Calculated properties

An O atom (neighbours In at 2.08 Å (which has 4 O), In at 2.18 Å (5 O), In at 2.28 Å (6 O), In at 2.33 Å (5 O); 2.65 Å from the defect) at an O vacancy (charge +2; the missing O was bonded to 3 In and 1 Ga; nearest metals In at 1.7 Å, Ga at 2.5 Å, In at 2.5 Å, In at 2.6 Å and Zn at 3.0 Å) in a-InGaZnO4 at a low density of 5.53 g/cm³ (1 eV broadening, energy scale calibrated to ZnO's measured peak) was studied in r2SCAN with half a core hole (remark: not checked against measurements; a learned potential made the glass; includes a lasting rearrangement of the glass), where its O K-edge absorption cross section at the 1st of 4 peaks equals 1.02 Mb, its peak absorption cross section at the oxygen K edge (2nd peak out of 4) equals 0.87 Mb, its O K-edge absorption cross section at the 3rd of 4 peaks equals 0.96 Mb and its oxygen K-edge X-ray absorption cross section at peak 4 of 4 equals 0.40 Mb.